Calculated properties

formula & space group & case & measured & theory & remark & result \\
\hline
Sn4S7Se & Pm & neutral S vacancy (site 6 of 7), 24-atom cell & - & HSE06@PBE & - & calculated widest gap near the Fermi level 1.072 eV; calculated gap between filled and empty levels 1.072 eV \\
Al$_2$TeSe & - & two-dimensional (2D) nanosheet & - & HSE03 & - & calculated widest gap near the Fermi level 2.371 eV; calculated gap between filled and empty levels 2.371 eV \\
Mg$_3$ZnO$_4$ & Pm-3m & Al-on-Zn substitution (Al$_{Zn}$), 1 in 8 & - & PBE+U & - & calculated widest gap near the Fermi level 2.353 eV; calculated gap between filled and empty levels 0.000 eV \\
LiPF6 & R-3 & neutral F vacancy, under +3% of biaxial strain in the (0001) plane (on the ordered crystal's own axes), 32-atom cell & - & HSE06@PBE & - & calculated widest gap near the Fermi level 4.282 eV; calculated gap between filled and empty levels 3.385 eV; net spin moment of the cell 1 μB; largest spin moment on one atom 0.298 μB \\
WSSe & - & neutral S-on-W antisite (S$_{W}$) in a sheet, 36-atom cell & - & HSE06@PBE & - & calculated widest gap near the Fermi level 1.007 eV; calculated gap between filled and empty levels 0.543 eV; net spin moment of the cell 2 μB; largest spin moment on one atom 0.120 μB \\
WMoO$_6$ & P4cc & neutral W-on-Mo antisite (W$_{Mo}$), 32-atom cell & - & rSCAN & doubtful: the cell's symmetry or starting geometry may have kept it from a lower structure & calculated widest gap near the Fermi level 1.079 eV; calculated gap between filled and empty levels 1.079 eV \\
SiGe & Pm & neutral Si-on-Ge antisite (site 3 of 4), 32-atom cell & Si0.5Ge0.5 (alloy, amorphous): optical gap = 1.43 eV (film, hydrogenated a-Si,Ge:H, about 50 at.% Ge, magnetron sputtered, Tauc plot) & HSE & - & calculated widest gap near the Fermi level 0.952 eV; calculated gap between filled and empty levels 0.952 eV \\
Hf$_3$ZrO$_8$ & P-42m & - & - & HSE06@PBE & - & calculated widest gap near the Fermi level 6.421 eV; calculated gap between filled and empty levels 6.421 eV \\
InTe & - & neutral Te vacancy in a sheet, 36-atom cell & - & PBE0@PBE & - & calculated widest gap near the Fermi level 1.771 eV; calculated gap between filled and empty levels 1.771 eV \\
SnSi$_4$C$_5$ & R3m & Ge-on-Si substitution (Ge$_{Si}$) (site 2 of 4), 1 in 12 & - & HSE & doubtful & calculated widest gap near the Fermi level 1.755 eV \\
ZnHgSTe & R3m & Bi substituting for Te, 1 in 7 & - & mBJ & - & calculated widest gap near the Fermi level 0.293 eV; calculated gap between filled and empty levels 0.000 eV \\
HfZrO$_4$ & I4$_1$/a & - & - & HSE06@PBE & - & calculated widest gap near the Fermi level 6.297 eV; calculated gap between filled and empty levels 6.297 eV \\